Simulation summary

compound  space group  case  functional  remark  result
cubic antiperovskite Cu<sub>3</sub>NPd  -  Pt<sub>Pd</sub>, 1 of 8 replaced  rev-vdW-DF2  doubtful: it includes the strain energy of another functional's geometry  energy of substitution 0.4 eV
Br<sub>6</sub>NaRb<sub>2</sub>Sc  I4/m  V<sub>Br</sub><sup>0</sup> (4-fold site), supercell of 30 atoms  hybrid DFT (HSE06)  -  calculated max. energy gap near E<sub>F</sub> 3.838 eV; calculated HOMO-LUMO gap 0.048 eV; net magnetic moment of the simulation cell (spin only) 1 μ_B; largest local magnetic moment (spin contribution) 0.690 μ_B
WTiO4  I-4m2  -  r2SCAN+SOC  -  DOS within ~0.4 eV of E<sub>F</sub> 0.316 states/eV per atom
Ba<sub>2</sub>LaO<sub>6</sub>Ta  R-3  Ac<sub>Ba</sub>, 1 of 8 replaced  SOGGA  -  energy of substitution 0.6 eV
Ag<sub>5</sub>MgZn  P4/mmm  Ag<sub>Mg</sub><sup>0</sup>, relative to the pure elements, supercell of 28 atoms  DFT (LDA)  doubtful: it includes the strain energy of another functional's geometry  ΔE<sub>f</sub> 0.8 eV
Al<sub>3</sub>As<sub>3</sub>Ga<sub>5</sub>P<sub>5</sub>  P1  -  DFT (r2SCAN)  -  unit cell dimension a 3.918 Å; unit-cell edge length b 6.771 Å; cell length c 13.24 Å
RhPdCuIn  F-43m  -  HSE03  -  K<sub>0</sub> 160 GPa
CoFeMn<sub>14</sub>  P4/mmm  -  DFT-PBEsol  doubtful  DOS within ~0.4 eV of E<sub>F</sub> 1.276 states/eV per atom; spin polarization around the Fermi energy -6.10 %; largest local magnetic moment (spin contribution) 1.417 μ_B